Computed values

According to rev-vdW-DF2//r2SCAN+rVV10, the reaction MoO2Cl2 → MoO2Cl* + Cl* at a full inhibitor layer of ethanol (bound by EtOH → C2H5O* + ½ H2; 4.7 per nm²), less one molecule per cell, on clean Cu(111) surface (lateral cell area: 1.48 nm²) (remark: not checked against measurements; the inhibitors move aside, over an unknown barrier) has a transition-state energy (relative to the separated reactants) of -1.09 eV, an activation barrier (from the adsorbed state) of 0.16 eV, a shift of the transition-state energy by the inhibitor (inhibited less uninhibited surface, each at its best site) of -0.33 eV and a reaction energy (from the separated reactants to the adsorbed products) of -1.26 eV.
At the PBE0-D3(BJ)//ωB97X-D3(BJ) level, the electron-attachment-induced cleavage of vapor-phase IrF(NH2) into neutral Ir(NH2) and the atomic fluorine anion (remark: not checked against measurements; a ground state's spin is unsure) shows a thermochemical threshold energy at 0 K of 1.42 eV.
According to PBE0-D3(BJ) on r2SCAN+rVV10 geometries, the reaction Zn-O + H2O → Zn-OH + H-O of one molecule with one Zn-O bond in Zn2SiO4 in the amorphous state (for a single typical 1.96 Å bond, target Zn 4-fold coordinated by O, leaving O attached to 1 Si and 2 Zn at 113° and 121° to the bond) (remark: the same calculation in r2SCAN+rVV10 missed its lab check on reaction energies; a learned potential made the glass; other bonds change too; the search is unsure in glasses with a metal) has a reaction energy (from the free gas and the empty glass, negative if favourable) of 0.09 eV.
According to r2SCAN+rVV10//rev-vdW-DF2, NH2(ads) on Rh(111) with an initial acetylacetonate coverage of 1.3 per nm² (1.57 nm² cell, acac: acetylacetonate) (remark: the same calculation in rev-vdW-DF2 missed its lab check on clean surfaces; the slab's lower magnetic state isn't used; the clean surface's cell may differ in width) has a change in adsorption energy from the clean surface (positive if weaker) of -0.03 eV.
At the rev-vdW-DF2 level, Hhfac adsorbed on Ir(211) (Hhfac: hexafluoroacetylacetone (enol)) (remark: this method missed its lab check on binding energies) shows a harmonic free energy of adsorption at 10 Pa (200 °C) of -0.93 eV, a harmonic free energy of adsorption at 10 Pa (300 °C) of -0.62 eV and a harmonic free energy of adsorption at 10 Pa (400 °C) of -0.32 eV.
According to r2SCAN molecular dynamics, one impact of a neutral 15 eV Ar atom on amorphous SiO2 with 1.4 free OH per nm² (incident along the normal, aimed at a point 0.1 Å from the middle of the widest gap between the top atoms, on a line that passes 0.78 Å from O 3.4 Å below the top and 1.48 Å from Si 3.7 Å below the top, slab at 0 K) (remark: the total energy wasn't well conserved; one trajectory, not a mean; a learned potential made the glass) has a greatest recoil energy of any of the slab's O atoms of 4.36 eV, a greatest recoil energy of any of the slab's Si atoms of 0.88 eV and a greatest recoil energy of any of the slab's H atoms of 0.07 eV.
According to ωB97M-V/SMD//B3LYP-D4 with 12 explicit outer waters, the ionization of [TiF(OH)3(H2O)2] in water to its conjugate base [TiF(OH)4(H2O)]⁻ and H⁺ (remark: this method missed its lab check; the method's mean absolute error on like measurements is 1.6 log units) has a pKa at 25 °C of 5.5 and a standard Gibbs energy of reaction at 25 °C of 31.3 kJ/mol.
According to RPBE//rev-vdW-DF2, the reaction tmeda* → CH3N(CH3)CH2CHN(CH3)CH3* + H* on Si-terminated NiSi2(111) (tmeda: tetramethylethylenediamine) (remark: not checked against measurements) has a reaction energy (each species adsorbed separately) of 0.10 eV.